Simulation summary

Q: What does CCSD(T)//ωB97X-D3(BJ) give for the dissociative attachment process e + In(O)H → O + InH⁻ in the gas phase (remark: not checked against measurements)?
A: The thermochemical threshold energy at 0 K is 3.12 eV.

Task: estimate the r²SCAN-D4//ωB97X-D3(BJ) result for the gas-phase dissociative ionization e⁻ + Ru(CO)3(tBu-dad) → Ru(CO)3 + tBu-dad⁺ + 2 e⁻ (tBu-dad: 1,4-di-tert-butyl-1,4-diazabutadiene) (remark: not checked against measurements).
Answer: thermochemical threshold energy at 0 K 10.97 eV

Task: estimate the B2GP-PLYP-D3(BJ)//ωB97X-D3(BJ) result for the gas-phase dissociative ionization e⁻ + WCl4(NH2) → WCl3(NH2)⁺ + Cl + 2 e⁻ (remark: not checked against measurements).
Answer: thermochemical threshold energy at 0 K 10.69 eV

Q: What does ωB97M-V//ωB97X-D3(BJ) give for the gas-phase dissociative ionization e⁻ + AsH(tBu) → As(tBu)⁺ (rearranged) + H + 2 e⁻ (remark: not checked against measurements)?
A: The thermochemical threshold energy at 0 K is 10.66 eV.

Task: estimate the ωB97M-V//ωB97X-D3(BJ) result for the gas-phase dissociative electron attachment e⁻ + RuMe → Ru⁻ + CH3 (remark: not checked against measurements; an atom's spin-orbit lowering may be too small).
Answer: thermochemical threshold energy at 0 K 1.40 eV

Q: What does PBE0-D3(BJ)//ωB97X-D3(BJ) give for the gas-phase ion-pair formation e⁻ + GaH2Ph → GaH2⁺ + Ph⁻ + e⁻ (remark: not checked against measurements)?
A: The thermochemical threshold energy at 0 K is 9.72 eV.

Task: estimate the ωB97M-V//ωB97X-D3(BJ) result for the gas-phase DEA reaction NbO(OH)2 + e⁻ → Nb(OH)2 + O⁻ (remark: not checked against measurements).
Answer: thermochemical threshold energy at 0 K 5.73 eV

Q: What does PBE0-D3(BJ)//ωB97X-D3(BJ) give for the gas-phase dissociative ionization e⁻ + SnH3(NEt2) → SnH2(NEt2) + H⁺ + 2 e⁻ (remark: not checked against measurements)?
A: The thermochemical threshold energy at 0 K is 16.49 eV.

Q: What does r²SCAN-D4//ωB97X-D3(BJ) give for the formation of the TeI$_{2}$⁺/I⁻ ion pair in electron collisions with free TeI$_{3}$ molecules (remark: not checked against measurements)?
A: The thermochemical threshold energy at 0 K is 5.89 eV.

Task: estimate the CCSD(T)//ωB97X-D3(BJ) result for the gas-phase electron-impact dissociative ionization Co(CO)(NO)(PH$_{3}$) + e⁻ → PH$_{3}$⁺ + Co(CO)(NO) + 2e⁻ (remark: not checked against measurements; some of this molecule's thresholds have a large triples correction).
Answer: thermochemical threshold energy at 0 K 11.21 eV

Q: What does r²SCAN-D4//ωB97X-D3(BJ) give for the gas-phase ion-pair formation e⁻ + Si(iBu)Cl3 → Si(iBu)Cl2⁺ + Cl⁻ + e⁻ (remark: not checked against measurements)?
A: The thermochemical threshold energy at 0 K is 8.07 eV.

Task: estimate the ωB97M-V//ωB97X-D3(BJ) result for the gas-phase dissociative ionization e⁻ + FeI3 → FeI2⁺ + I + 2 e⁻ (remark: not checked against measurements; includes a large, rough spin-orbit shift; a ground state's spin is unsure).
Answer: thermochemical threshold energy at 0 K 10.43 eV